Calculated properties

In3GaP4 (Amm2) was studied in mBEEF (remark: doubtful: it includes the strain energy of another functional's geometry), where its enthalpy of formation equals -0.32 eV atom⁻¹. Within HSE, Co5In3 (Im-3m) (remark: doubtful) is found to have an enthalpy of formation of -0.05 eV atom⁻¹. Within PET-MAD-S 1.6 (machine-learned potential), Ga3Al3P5As (P3m1) is found to have an enthalpy of formation of -0.60 eV atom⁻¹. Within vdW-DF3-opt2, CsKAgSb (Ama2) is found to have an enthalpy of formation of -0.41 eV atom⁻¹. Within PBEsol+SOC, K3Ag3Bi2 (R-3m) (remark: doubtful: it includes the strain energy of another functional's geometry) is found to have an enthalpy of formation of -0.22 eV atom⁻¹. Within r²SCAN+rVV10, BaPbGa2Al2Se8 (P422) is found to have an enthalpy of formation of -1.10 eV atom⁻¹. WCo3In2 (P4/mmm) was studied in LAK (remark: doubtful: it includes the strain energy of another functional's geometry), where its enthalpy of formation equals 0.49 eV atom⁻¹. Hf3TiRh2 (P4/mmm) was studied in rev-vdW-DF2, where its enthalpy of formation equals -0.59 eV atom⁻¹. Within r²SCAN, Ca2HfZrSbP3 (Pm) is found to have an enthalpy of formation of -1.30 eV atom⁻¹. AlGa5Te6 (Cm) was studied in DFT-LDA, where its enthalpy of formation equals -0.35 eV atom⁻¹. Within DFT-LDA, W3Si2 (P4/mbm) is found to have an enthalpy of formation of -0.03 eV atom⁻¹. Ti5NbC2N4 (Amm2) was studied in optB86b-vdW (remark: doubtful: it includes the strain energy of another functional's geometry), where its enthalpy of formation equals -1.07 eV atom⁻¹. Within revTPSS, Ca2Pd3Ga (R-3m) (remark: doubtful: it includes the strain energy of another functional's geometry) is found to have an enthalpy of formation of -0.74 eV atom⁻¹. Within SevenNet-l3i5 (machine-learned potential), Pt4SiGe3 (Pmm2) (remark: doubtful: it relaxed to a cell whose proportions differ from the given one's by over 8%) is found to have an enthalpy of formation of 0.29 eV atom⁻¹. Within r²SCAN+D3(BJ), ZrNb2WS8 (P3m1) is found to have an enthalpy of formation of -1.25 eV atom⁻¹. Within GGA-PBEsol, Cu2CdI4 (P-42m) is found to have an enthalpy of formation of -0.48 eV atom⁻¹.